Simulation summary

Q: What does MS-B86bl give for alpha-ThSi2-type lanthanum disilicide (I41/amd, #141)?
A: The density of states within about 0.4 eV of the Fermi energy is 0.514 states/eV per atom.